Sc2B in P-3m1, on the lattice of Sc2C by HSE06+D3(BJ) => density of states within about 0.2 eV of the Fermi energy 0.841 states/eV per atom, ⟨v$_{F}$⟩ 3.369 10⁵ m/s
Al1 Ti6 Zn1 in Pm-3, No. 200 by HSE06 => density of states within about 0.2 eV of the Fermi energy 0.672 states/eV per atom, G$_{VRH}$ 71.20 GPa, Hill-averaged Young's modulus 177.3 GPa, c$_{11}$ 220.1 GPa, c$_{12}$ 64.12 GPa, c$_{44}$ 66.99 GPa
In2Bi in P63/mmc by HISS+SOC => density of states within about 0.2 eV of the Fermi energy 0.372 states/eV per atom
Co2HfSi2 in I4/mmm, at 4 GPa by PBEsol => density of states within about 0.2 eV of the Fermi energy 0.486 states/eV per atom, G$_{VRH}$ 121.3 GPa, Hill-averaged Young's modulus 308.2 GPa, c$_{11}$ 349.6 GPa, c$_{12}$ 157.7 GPa, c$_{13}$ 155.6 GPa
ruthenium monosilicide in P2$_{1}$/c, No. 14 by MS1 => density of states within about 0.2 eV of the Fermi energy 0.425 states/eV per atom
Ag1 Cu2 in Immm, No. 71 by r2SCAN (remark: doubtful: it relaxed to a cell whose proportions differ from the given one's by over 8%) => density of states within about 0.2 eV of the Fermi energy 0.269 states/eV per atom, ⟨v$_{F}$⟩ 10.97 10⁵ m/s, Drude plasma energy ħω_p averaged over directions 8.752 eV, direction-averaged ρλ 7.744 10⁻¹⁶ Ω m²
Ca1 La1 Ru2 Sn2 in P4mm, No. 99, +1.5% biaxial strain in the (001) plane by rev-vdW-DF2 => density of states within about 0.2 eV of the Fermi energy 0.636 states/eV per atom, strain energy per atom 5.643 meV atom⁻¹, avg. in-plane stress (+ = tension) 2.421 GPa
C40 vanadium disilicide, -1.2% uniaxial strain along [11-20] by OFR2 => density of states within about 0.2 eV of the Fermi energy 0.573 states/eV per atom, strain energy per atom 2.370 meV atom⁻¹, σ$_{uniaxial}$ (tensile > 0) -4.676 GPa
Y2ZnFe3 in R-3m by rVV10 => density of states within about 0.2 eV of the Fermi energy 1.034 states/eV per atom, spin polarization around the Fermi energy -40.95 %, maximum spin magnetic moment on a single atom 1.742 μB
Fe2 Ni1 W1 in P4/mmm, No. 123, at 5 GPa by SCAN => density of states within about 0.2 eV of the Fermi energy 0.465 states/eV per atom, ⟨v$_{F}$⟩ 3.961 10⁵ m/s, spin polarization around the Fermi energy -56.01 %, maximum spin magnetic moment on a single atom 1.605 μB
dicobalt silicide in Fm-3m, No. 225 by WC => density of states within about 0.2 eV of the Fermi energy 1.512 states/eV per atom, ⟨v$_{F}$⟩ 2.906 10⁵ m/s, spin polarization around the Fermi energy -24.47 %, maximum spin magnetic moment on a single atom 0.171 μB
Co1 Fe2 Ge1 in P4/mmm, No. 123, +0.5% biaxial strain in the (100) plane by r2SCAN => density of states within about 0.2 eV of the Fermi energy 0.628 states/eV per atom, ⟨v$_{F}$⟩ 4.305 10⁵ m/s, spin polarization around the Fermi energy -45.57 %, maximum spin magnetic moment on a single atom 2.912 μB, strain energy per atom 0.375 meV atom⁻¹, avg. in-plane stress (+ = tension) 0.932 GPa